clean Si(001)-2×1 at an in-plane strain of −1.5%, neutral Pb atom on Si's site, 2.29 nm² simulation cell / HSE06-D3(BJ)//r²SCAN+rVV10 (remark: r2SCAN+rVV10 missed its lab check) / segregation energy to the first (top) atomic layer from the 9th (negative = energetically favored) -1.75 eV / second-layer (first subsurface layer) segregation energy, referenced to the ninth layer, negative if favourable -0.37 eV / ΔE$_{seg}$ (L9 → L3, trough site between dimer rows), <0 favourable -0.35 eV / E$_{seg}$, 9th → 3rd layer, under a dimer row (negative if favorable) -0.10 eV / fourth-layer segregation energy between the dimer rows, referenced to the ninth layer, negative if favourable -0.31 eV / E(layer 4, under a dimer row) − E(layer 9) 0.15 eV
anatase TiO$_{2}$ (I41/amd) with a 3.12% Ta fraction on the Ti sublattice (9.1×10²⁰ cm⁻³), periodic neutral impurities, r2SCAN lattice of the undoped host, spin-orbit coupling neglected / LAK on r²SCAN geometries (remark: not checked against measurements) / host-core-aligned shift of the valence band maximum (VBM) with doping -0.052 eV / retained spectral weight at the valence band maximum (VBM) 99 % / projection of the VBM state onto Ta 0.1 % / conduction-band shift ΔE$_{c}$ relative to the undoped crystal, aligned at the host cores 0.016 eV / unfolded weight at the conduction band edge E$_{c}$ 99 % / Ta-projected weight of the conduction-band edge 1.3 %
alpha-quartz SiO2 (P3221), Re on Si's site, charge +1, spin 1, about C2 symmetry, nucleus: Si with 4 O at 1.60 to 1.66 Å, 3.21 Å from the atom with the most spin, mean of 2 alike / DD-PBE0 on HSE06 geometries (remark: the isotropic part lacks core polarization) / Si-29 contact hyperfine constant -9.35 MHz / axial component b of the ²⁹Si hyperfine tensor (A∥ = a + 2b) -1.19 MHz
cubic Al1 Ru1 (Pm-3m), randomly distributed substitutional F on Ru sites, 12% of Ru sites, equivalent to 6.1 per 100 total lattice sites / LDA on PBEsol geometries (remark: many defects may have changed form on relaxing; not fully relaxed) / density of states at the Fermi level 0.72 states/(eV atom)